First-principles data

crystal, symmetry, case, method, remark, result
BaSrZr2O6, Pmm2, -, PBEsol, -, arithmetic mean of the Voigt and Reuss shear moduli 84.06 GPa; E_Hill 213.6 GPa; ν (Hill average) 0.271; longitudinal acoustic velocity (polycrystalline average) 6.795 km s⁻¹; polycrystalline shear wave velocity 3.811 km s⁻¹
Sc3InN4, R-3m, +0.8% biaxial strain in the (0001) plane, PET-MAD-S 1.6 (machine-learned potential), -, mean atomic volume 11.7 Å3/atom
Tl3SbTe3, R3m, -, r2SCAN, doubtful: it includes the strain energy of another functional's geometry, ΔHf -0.24 eV/atom
GeTi3O8, #12, -, PBE, -, conduction-band effective mass 0.76 mₑ
As2AlB3N6, #156, at 4 GPa, r2SCAN+D4, -, density of states within about 0.4 eV of the Fermi energy 0.179 states/eV per atom
BaSrCr2O6, Fm-3m, -, PBE, not the ground state, density of states within about 0.2 eV of the Fermi energy 0.686 states/eV per atom; spin polarization near EF 98.95 %; maximum atom-resolved spin moment 1.805 μ_B
LiOH, P4/nmm, -, HSE06@PBE, -, calculated lowest direct band-gap energy E_dir 6.149 eV
Cd2Zn2S3Se, P3m1, -3% biaxial strain in the (0001) plane, PBEsol, -, perpendicular strain ε⊥ along the (0001) normal 2.183 %
Mn3S2Se, #119, -, LDA, not the ground state; doubtful: it includes the strain energy of another functional's geometry, ΔHf -0.32 eV/atom
ordered NiGe0.5Si0.5, #25, -1.5% uniaxial strain along [100], PBEsol, -, a 3.026 Å; b 3.337 Å; lattice constant c 14.28 Å; ρ 7.533 g/cc; average nearest-neighbor distance 2.329 Å; shortest center-to-vertex distance in the Ge coordination polyhedron 2.377 Å
Ta5NbN6, #8, at 10 GPa, r2SCAN, -, density of states within about 0.4 eV of the Fermi energy 0.095 states/eV per atom
ZnSn3O4, Pmm2, -, r2SCAN, doubtful: it includes the strain energy of another functional's geometry, ΔHf -1.31 eV/atom